Calculated properties

[r2SCAN+rVV10] triclinic C24H28N4O14 (space group P1): mean Bader basin volume V_Bader of C = 7.8 Å^3, mean Bader basin volume V_Bader of H = 4.2 Å^3, mean Bader basin volume V_Bader of O = 16.1 Å^3, mean Bader basin volume V_Bader of N = 14.7 Å^3